According to DD-RSH-CAM with spin-orbit coupling, monoclinic Ga2Sb2C4N2H16S7 [C2/c] has a theoretical difference between the lowest direct and fundamental band gaps (E_dir − Eg) in DD-RSH-CAM of 0.10 eV. At the DD-RSH-CAM with spin-orbit coupling level, cubic magnesium platinum fluoride MgPtF6 [Fm-3m] shows a theoretical difference between the lowest direct and fundamental band gaps (E_dir − Eg) in DD-RSH-CAM of 0.00 eV. According to DD-RSH-CAM with spin-orbit coupling, Lu2ZrO5 [Cmcm] has a theoretical difference between the lowest direct and fundamental band gaps (E_dir − Eg) in DD-RSH-CAM of 0.14 eV. According to DD-RSH-CAM with spin-orbit coupling, orthorhombic magnesium indium oxide (MgIn2O4) [Imma] has a theoretical difference between the lowest direct and fundamental band gaps (E_dir − Eg) in DD-RSH-CAM of 0.00 eV. According to DD-RSH-CAM with spin-orbit coupling, tetragonal Na2HgSiTe4 [I-4] has a theoretical difference between the lowest direct and fundamental band gaps (E_dir − Eg) in DD-RSH-CAM of 0.00 eV. At the DD-RSH-CAM with spin-orbit coupling level, SrAg2SnS4 [I222] shows a theoretical difference between the lowest direct and fundamental band gaps (E_dir − Eg) in DD-RSH-CAM of 0.85 eV. According to DD-RSH-CAM with spin-orbit coupling, γ-Ge3N4 [Fd-3m] has a theoretical difference between the lowest direct and fundamental band gaps (E_dir − Eg) in DD-RSH-CAM of 0.05 eV. At the DD-RSH-CAM with spin-orbit coupling level, cubic strontium metasilicate (SrSiO3) [Pm-3m] shows a theoretical difference between the lowest direct and fundamental band gaps (E_dir − Eg) in DD-RSH-CAM of 0.61 eV. According to DD-RSH-CAM with spin-orbit coupling, stannite-type Cu2CdSiTe4 has a theoretical difference between the lowest direct and fundamental band gaps (E_dir − Eg) in DD-RSH-CAM of 0.02 eV. At the DD-RSH-CAM with spin-orbit coupling level, monoclinic lead tungsten oxide Pb2WO5 [C2/m] shows a theoretical difference between the lowest direct and fundamental band gaps (E_dir − Eg) in DD-RSH-CAM of 0.39 eV. At the DD-RSH-CAM with spin-orbit coupling level, rhombohedral Zn2TeSe [R3m] shows a theoretical difference between the lowest direct and fundamental band gaps (E_dir − Eg) in DD-RSH-CAM of 0.00 eV. At the DD-RSH-CAM with spin-orbit coupling level, ilmenite sodium niobium oxide shows a theoretical difference between the lowest direct and fundamental band gaps (E_dir − Eg) in DD-RSH-CAM of 0.00 eV. According to DD-RSH-CAM with spin-orbit coupling, tetragonal Zn2TeS [I-42d] has a theoretical difference between the lowest direct and fundamental band gaps (E_dir − Eg) in DD-RSH-CAM of 0.00 eV. At the DD-RSH-CAM with spin-orbit coupling level, orthorhombic lead hafnium sulfide PbHfS3 [Pnma] shows a theoretical difference between the lowest direct and fundamental band gaps (E_dir − Eg) in DD-RSH-CAM of 0.19 eV. At the DD-RSH-CAM with spin-orbit coupling level, BiZn2O2(AsO4) [Pnma] shows a theoretical difference between the lowest direct and fundamental band gaps (E_dir − Eg) in DD-RSH-CAM of 0.04 eV. According to DD-RSH-CAM with spin-orbit coupling, wolframite indium niobate has a theoretical difference between the lowest direct and fundamental band gaps (E_dir − Eg) in DD-RSH-CAM of 0.18 eV. According to DD-RSH-CAM with spin-orbit coupling, monoclinic Ag2ZnSiS4 [Pc] has a theoretical difference between the lowest direct and fundamental band gaps (E_dir − Eg) in DD-RSH-CAM of 0.13 eV. According to DD-RSH-CAM, leucophane (NaCaBeSi2O6F) has a theoretical difference between the lowest direct and fundamental band gaps (E_dir − Eg) in DD-RSH-CAM of 0.08 eV. At the DD-RSH-CAM with spin-orbit coupling level, orthorhombic potassium lead indium oxide K2PbIn2O6 [Cmcm] shows a theoretical difference between the lowest direct and fundamental band gaps (E_dir − Eg) in DD-RSH-CAM of 0.05 eV. According to DD-RSH-CAM with spin-orbit coupling, Li2ZnSnS4 [Pc] has a theoretical difference between the lowest direct and fundamental band gaps (E_dir − Eg) in DD-RSH-CAM of 0.00 eV. At the DD-RSH-CAM with spin-orbit coupling level, CuAu-ordered GaAlAs2 [P-4m2] shows a theoretical difference between the lowest direct and fundamental band gaps (E_dir − Eg) in DD-RSH-CAM of 0.09 eV. According to DD-RSH-CAM with spin-orbit coupling, Ba3Ga3TaSi2O14 [P321] has a theoretical difference between the lowest direct and fundamental band gaps (E_dir − Eg) in DD-RSH-CAM of 0.11 eV. According to DD-RSH-CAM with spin-orbit coupling, langasite-type catangasite has a theoretical difference between the lowest direct and fundamental band gaps (E_dir − Eg) in DD-RSH-CAM of 0.12 eV. At the DD-RSH-CAM level, monoclinic erbium scandium sulfide Er3ScS6 [P2_1/m] (remark: 4f levels left out) shows a theoretical difference between the lowest direct and fundamental band gaps (E_dir − Eg) in DD-RSH-CAM of 0.00 eV. At the DD-RSH-CAM with spin-orbit coupling level, triclinic bismuth antimonate (BiSbO4) [P-1] shows a theoretical difference between the lowest direct and fundamental band gaps (E_dir − Eg) in DD-RSH-CAM of 0.06 eV. At the DD-RSH-CAM with spin-orbit coupling level, trigonal PbGeTeO6 [P312] shows a theoretical difference between the lowest direct and fundamental band gaps (E_dir − Eg) in DD-RSH-CAM of 0.39 eV. At the DD-RSH-CAM with spin-orbit coupling level, cubic Sr4SiP4 [P-43n] shows a theoretical difference between the lowest direct and fundamental band gaps (E_dir − Eg) in DD-RSH-CAM of 0.00 eV. At the DD-RSH-CAM with spin-orbit coupling level, orthorhombic ZnAl2GeN4 [Pmn2_1] shows a theoretical difference between the lowest direct and fundamental band gaps (E_dir − Eg) in DD-RSH-CAM of 0.00 eV. At the DD-RSH-CAM with spin-orbit coupling level, orthorhombic hafnium sulphate (Hf(SO4)2) [Pnma] shows a theoretical difference between the lowest direct and fundamental band gaps (E_dir − Eg) in DD-RSH-CAM of 0.00 eV. At the DD-RSH-CAM with spin-orbit coupling level, orthorhombic RbMoSbO6 [Imma] shows a theoretical difference between the lowest direct and fundamental band gaps (E_dir − Eg) in DD-RSH-CAM of 0.06 eV. According to DD-RSH-CAM with spin-orbit coupling, tetragonal CuAl3As2Se2 [P-4m2] has a theoretical difference between the lowest direct and fundamental band gaps (E_dir − Eg) in DD-RSH-CAM of 0.00 eV. At the DD-RSH-CAM with spin-orbit coupling level, orthorhombic calcium orthostannate (Ca2SnO4) [Pbam] shows a theoretical difference between the lowest direct and fundamental band gaps (E_dir − Eg) in DD-RSH-CAM of 0.20 eV.